Simulation summary

[r2SCAN] rhombohedral Hg₂Zn₅S₆Te (R3m, No. 160): a-axis length = 3.978 Å, length of lattice vector c = 69.08 Å
[r2SCAN] rhombohedral Mg₂ScNbO₆ (magnesium scandium niobium oxide) (R3, No. 146): a-axis length = 5.202 Å, length of lattice vector c = 14.05 Å
[r2SCAN] SrTa2O6 (Pnma), K substituting for Sr, 1 in 4: a-axis length = 11.03 Å, unit cell dimension b = 7.697 Å, length of lattice vector c = 5.684 Å, average bond length at the dopant site (8 nearest neighbors) = 2.729 Å, volume change per atom = 1.645 %
[r2SCAN] orthorhombic La₂Pd₄Ga₃Si (lanthanum palladium gallium silicide) (C222, No. 21), Cd_Ga center (4-fold site), on 1 of 9 sublattice sites: a-axis length = 6.142 Å, unit cell dimension b = 6.396 Å, length of lattice vector c = 9.937 Å, average bond length at the dopant site (4 nearest neighbors) = 2.649 Å, volume change per atom = 1.090 %